Mg4STe3 (Cm); TASK; directionally averaged hole effective mass (harmonic mean): 0.590 mₑ
Rb2PdTeSe (Imm2); PBEsol (remark: doubtful); directionally averaged hole effective mass (harmonic mean): 0.913 mₑ
RbK₂Cu₃AsP (R3m); r2SCAN+D4; directionally averaged hole effective mass (harmonic mean): 0.796 mₑ; largest normal-mode wavenumber at the simulation cell's Brillouin-zone center: 363.2 cm⁻¹; mixing energy relative to RbK₂Cu₃As₂ and RbK₂Cu₃P₂ in the R3̄m structure: 0.290 meV per atom
Sr₂AlNbO₆ (P4/mmm); r2SCAN (remark: doubtful); directionally averaged hole effective mass (harmonic mean): 1.381 mₑ
MgTiN₂ (Pmmn); EV93; directionally averaged hole effective mass (harmonic mean): 0.468 mₑ
CuIn₄AlSe₈ (P4̄2m); TASK (remark: doubtful); directionally averaged hole effective mass (harmonic mean): 2.113 mₑ
CsK₂Al₃Bi₃H₃ (R3); PBEsol; directionally averaged hole effective mass (harmonic mean): 0.104 mₑ; Voigt–Reuss–Hill shear modulus: 14.75 GPa; VRH Young's modulus: 36.67 GPa; largest normal-mode wavenumber at the simulation cell's Brillouin-zone center: 1546 cm⁻¹; mixing energy relative to CsAlBiH and KAlBiH in the P3m1 structure: 2.721 meV per atom; Poisson's ratio (Voigt–Reuss–Hill average): 0.243
KTlPdClBr3 (Pm); PBEsol (remark: doubtful); directionally averaged hole effective mass (harmonic mean): 1.318 mₑ
CuAl₂PS₂ (I4̄m2); TASK; directionally averaged hole effective mass (harmonic mean): 0.914 mₑ
SrSnTe2 (Cm); GLLB-SC; directionally averaged hole effective mass (harmonic mean): 0.184 mₑ
ZnCd₄Se₅ (R3m); r2SCAN; directionally averaged hole effective mass (harmonic mean): 0.253 mₑ
MgPb₂SnTe₃S (Pm); r2SCAN; directionally averaged hole effective mass (harmonic mean): 0.122 mₑ; largest normal-mode wavenumber at the simulation cell's Brillouin-zone center: 264.1 cm⁻¹